First-principles data

We ran r²SCAN on a vacancy of Zn in InGaZnO4 (space group P2/m) (with its cations ordered, in its lowest form at each charge) (remark: not checked against measurements) and found that its relaxation volume (charge state -2, electron reservoir at the VBM) is -2.4 Å^3, its charge-state -2 relaxation volume, Fermi level pinned to the conduction band edge is -8.8 Å^3, its strain derivative of the defect formation energy, dE_f/dε, for biaxial tension in the (001) plane, q = -2, E_F at the VBM is -134 meV/% and its strain sensitivity of the charged-state formation energy at the VBM, q = -2, uniaxial tensile stress along [100], signed per unit tensile strain is -33 meV/%.